crystal & case & method & remark & ΔM_spin of the FM slab upon adsorption [μB per molecule] \\
\hline
clean Co(0001) & ordered monolayer of the carboxylic acid C5H10O2 (R-COOH → RCOO* + ½ H2, R = butyl), 4.76 molecules per nm², 1 per cell & r2SCAN+rVV10 on rev-vdW-DF2 geometries & not checked against measurements; uncertain by about 0.2 μB & 0.2 \\